r²SCAN (VASP) predicts that Ge_As at the ISF on the (111) plane in indium arsenide (InAs) in F-43m (net charge -1 e) has a Bader charge on Ge at the site closest to the fault plane of -0.5 e, a minimum Ge–In separation for the site nearest the fault plane of 2.589 Å, a Ge off-site displacement (site nearest the fault plane) of 0.00 Å, a Bader charge of Ge far from the fault of -0.5 e, a d_min(Ge–In) far from the fault of 2.588 Å and an off-site shift Δr(Ge) at a site remote from the fault of 0.00 Å.
DFT (r2SCAN) predicts that substitutional Ge on the N site at the (10-10) IDB* in indium nitride (InN) in P63mc (net charge -1 e) has a Bader charge on Ge at the site closest to the fault plane of -0.87 e, a d_min(Ge–X) at the site nearest the fault plane, X = any neighboring atom of 2.443 Å, a Bader charge of Ge far from the fault of -0.80 e and a shortest interatomic distance to Ge at a site far from the fault of 2.453 Å.
DFT (r2SCAN) predicts that substitutional Se (SeGe) in Ge (at the measured lattice, charge 0, atom: Ge with 3 Ge at 2.44 Å and 1 Se at 2.58 Å, 2.6 Å from the defect) has a QTAIM atomic charge of Ge in the ground state of 0.13 e and a shift in the QTAIM atomic charge of Ge from its value in the defect-free crystal of 0.13 e.
DFT (r2SCAN) gives vacancy-mediated migration of Ge in intermetallic NiAl in Pm-3m (replacing nickel, with a nickel-site vacancy as its partner) a Bader charge on Ge at the saddle point of -0.62 e, a magnetic moment of Ge at the transition state of 0.0 μB, a relaxation volume ΔV_rel at the transition state of 12.1 Å³, a minimum Ge-Ni distance at the transition state of 2.14 Å and a minimum Ge-Al distance at the transition state of 2.54 Å.
DFT (r2SCAN) predicts that Ge substituting for C at the (0001) single Shockley-type stacking fault, (4,2) in Zhdanov notation, in SiC in P63mc (6H polytype, Zhdanov symbol read towards the Si-terminated face, charge state q = 0) has a Bader charge on Ge at the site closest to the fault plane of -2.20 e, a d_min(Ge–X) at the site nearest the fault plane, X = any neighboring atom of 2.165 Å, a Bader charge of Ge far from the fault of -2.18 e, a shortest interatomic distance to Ge at a site far from the fault of 2.162 Å and a relaxation volume Ω_rel in the bulk-like region distant from the fault of 16.8 Å³.
DFT (r2SCAN) predicts that As on Ge's site next to F on O's site in rutile GeO2 in P42/mnm (charge 0, atom: Ge with 5 O at 1.82 to 1.87 Å and 1 F at 1.94 Å, 1.9 Å from the defect) has a QTAIM atomic charge of Ge in the ground state of 2.60 e and a shift in the QTAIM atomic charge of Ge from its value in the defect-free crystal of 0.02 e.
DFT (r2SCAN) predicts that an excess Ge atom in non-crystalline Al2O3 (total charge +2, sample mean over the set of cells) (remark: a learned potential made the glass; a saddle is unconfirmed) has an atoms-in-molecules charge of Ge at the migration TS of 1.27 e, a N↑ − N↓ at the saddle point of migration of 0 μB, a distance from Ge to its nearest atom at the transition state of migration of 1.84 Å and a strain energy of the glass at the transition state of migration of 6.82 eV.
DFT (r2SCAN) predicts that a Ge-for-Mo substitution (GeMo) in molybdenum silicide (MoSi2) in I4/mmm has a Bader charge on Ge of -0.05 e, a magnetic moment on the Ge atom of 0.0 μB, a V_rel of 6.8 Å³, a minimum Ge-Si distance of 2.69 Å and a minimum Ge-Mo distance of 3.14 Å.